{"formula": "SrMgZn2Ge2", "sg": "P-3m1", "case": "-2.4% biaxial strain in the (0001) plane, other dimensions held", "xc": "DFT-r2SCAN", "density of states N(E) averaged over approximately E_F ± 0.2 eV [states/eV per atom]": 0.109, "mean in-plane stress σ_∥ (positive = tensile) [GPa]": -5.170}
{"formula": "Lu4CS3", "sg": "I4/mmm, #139", "case": "fixed Sc4CS3 cell", "xc": "DFT-HSE06", "density of states N(E) averaged over approximately E_F ± 0.2 eV [states/eV per atom]": 0.199}
{"formula": "In3AuNi4", "sg": "P4/mmm, #123", "xc": "DFT-r2SCAN", "density of states N(E) averaged over approximately E_F ± 0.2 eV [states/eV per atom]": 0.511}
{"formula": "C49-TiSi2", "case": "ε_biax = +1% in the (100) plane", "xc": "DFT-r2SCAN", "density of states N(E) averaged over approximately E_F ± 0.2 eV [states/eV per atom]": 0.249, "E(ε) − E(0) [meV per atom]": 2.350, "mean in-plane stress σ_∥ (positive = tensile) [GPa]": 2.617}
{"formula": "Zr2MoAu", "sg": "Fm-3m", "case": "+1% biaxial strain in the (001) plane", "xc": "HISS", "density of states N(E) averaged over approximately E_F ± 0.2 eV [states/eV per atom]": 0.724, "average Fermi velocity [10⁵ m/s]": 4.042, "E(ε) − E(0) [meV per atom]": 2.919, "mean in-plane stress σ_∥ (positive = tensile) [GPa]": 2.411}
{"formula": "Ni2Nb", "sg": "Cmcm, #63", "xc": "DFT-r2SCAN", "density of states N(E) averaged over approximately E_F ± 0.2 eV [states/eV per atom]": 0.548, "free-carrier plasma energy averaged over all directions [eV]": 4.086, "product of resistivity and electron mean free path, averaged over directions [10⁻¹⁶ Ω m²]": 12.85}
{"formula": "SnTaZrS6", "sg": "P3m1, #156", "case": "fixed ZrTaSnSe6 cell", "xc": "SOGGA", "density of states N(E) averaged over approximately E_F ± 0.2 eV [states/eV per atom]": 0.332}
{"formula": "Sc3Zn2Sn", "sg": "P4/mmm", "xc": "HSEsol", "density of states N(E) averaged over approximately E_F ± 0.2 eV [states/eV per atom]": 0.430}
{"formula": "Al2CuIr", "sg": "P6_3mc, #186", "xc": "LDA (VWN)", "density of states N(E) averaged over approximately E_F ± 0.2 eV [states/eV per atom]": 0.411}
{"formula": "Sn2La4Ca2ON", "sg": "I4/mmm, #139", "xc": "DFT-PBEsol", "density of states N(E) averaged over approximately E_F ± 0.2 eV [states/eV per atom]": 0.649, "G_Hill [GPa]": 43.13, "VRH-averaged elastic modulus E [GPa]": 107.7, "second-order elastic constant C11 [GPa]": 120.0, "second-order elastic constant C12 [GPa]": 61.27, "second-order elastic constant C13 [GPa]": 42.36}
{"formula": "PtCuAgSb", "sg": "F-43m", "xc": "vdW-DF3-opt2", "density of states N(E) averaged over approximately E_F ± 0.2 eV [states/eV per atom]": 0.274, "average Fermi velocity [10⁵ m/s]": 7.468}
{"formula": "Ni5Ta", "sg": "Cmmm, #65", "case": "ε_biax = -1.5% in the (001) plane", "xc": "DFT-r2SCAN", "density of states N(E) averaged over approximately E_F ± 0.2 eV [states/eV per atom]": 0.781, "E(ε) − E(0) [meV per atom]": 5.192, "mean in-plane stress σ_∥ (positive = tensile) [GPa]": -4.823}
{"formula": "MoW2GeC4", "sg": "P3m1, #156", "xc": "DFT-PBEsol", "density of states N(E) averaged over approximately E_F ± 0.2 eV [states/eV per atom]": 0.502, "G_Hill [GPa]": 56.27, "VRH-averaged elastic modulus E [GPa]": 156.0, "second-order elastic constant C11 [GPa]": 297.2, "second-order elastic constant C12 [GPa]": 168.6, "second-order elastic constant C13 [GPa]": 183.3}
{"formula": "Bi2ErLi3", "sg": "P-3m1, #164", "xc": "PBEsol+SOC", "density of states N(E) averaged over approximately E_F ± 0.2 eV [states/eV per atom]": 1.373, "maximum local spin moment [μB]": 2.326, "maximum absolute m_orb over all atomic sites [μB]": 3.176}
{"formula": "Cu3Zn2Ge", "sg": "R-3m, #166", "xc": "DFT (LDA)", "density of states N(E) averaged over approximately E_F ± 0.2 eV [states/eV per atom]": 0.264}
{"formula": "DyCu3Ga2", "sg": "P6/mmm", "xc": "DFT-PBEsol", "density of states N(E) averaged over approximately E_F ± 0.2 eV [states/eV per atom]": 1.433, "degree of spin polarisation around E_F [%]": -69.60, "maximum local spin moment [μB]": 4.607}
{"formula": "AgCaGeSi2", "sg": "I4mm, #107", "xc": "vdW-DF3-opt2", "density of states N(E) averaged over approximately E_F ± 0.2 eV [states/eV per atom]": 0.231}
{"formula": "AlHfC2", "sg": "P4/mmm, #123", "case": "+2.4% axial strain along [001] at fixed cross-section", "xc": "DFT-r2SCAN", "density of states N(E) averaged over approximately E_F ± 0.2 eV [states/eV per atom]": 0.590, "average Fermi velocity [10⁵ m/s]": 4.470, "E(ε) − E(0) [meV per atom]": 6.357, "stress along the uniaxial loading direction (positive for tension) [GPa]": 7.580}
{"formula": "Ga2YLaSi2", "sg": "P-3m1, #164", "xc": "DFT-PBEsol", "density of states N(E) averaged over approximately E_F ± 0.2 eV [states/eV per atom]": 0.229, "G_Hill [GPa]": 57.84, "VRH-averaged elastic modulus E [GPa]": 140.7, "second-order elastic constant C11 [GPa]": 181.2, "second-order elastic constant C12 [GPa]": 62.62, "second-order elastic constant C13 [GPa]": 52.30}
{"formula": "Ga2AlAsBi2", "sg": "P3m1, #156", "xc": "r2SCAN+SOC", "density of states N(E) averaged over approximately E_F ± 0.2 eV [states/eV per atom]": 0.058}
{"formula": "Sn4Cu", "sg": "Ccce, #68", "case": "-2% strain applied along the [010] axis", "xc": "DFT-PBEsol", "density of states N(E) averaged over approximately E_F ± 0.2 eV [states/eV per atom]": 0.453, "stress along the uniaxial loading direction (positive for tension) [GPa]": -1.243}
{"formula": "Ni2InSi2", "sg": "I4/mmm, #139", "case": "fixed MgNi2Si2 cell", "xc": "DFT-PBEsol", "density of states N(E) averaged over approximately E_F ± 0.2 eV [states/eV per atom]": 0.525, "free-carrier plasma energy averaged over all directions [eV]": 6.633, "intraband plasma frequency ω_p (E ∥ ab) [eV]": 6.662, "ω_p ∥ c [eV]": 6.573, "product of resistivity and electron mean free path, averaged over directions [10⁻¹⁶ Ω m²]": 7.595, "basal-plane ρλ [10⁻¹⁶ Ω m²]": 7.421}
{"formula": "Ni2PtCu3", "sg": "P3m1, #156", "xc": "PBEsol+SOC", "density of states N(E) averaged over approximately E_F ± 0.2 eV [states/eV per atom]": 0.935, "maximum local spin moment [μB]": 0.428, "maximum absolute m_orb over all atomic sites [μB]": 0.042}
{"formula": "Nb4N2SnS", "sg": "P-6m2, #187", "case": "fixed Nb4B2SnS cell", "xc": "DFT-HSE06", "density of states N(E) averaged over approximately E_F ± 0.2 eV [states/eV per atom]": 0.615}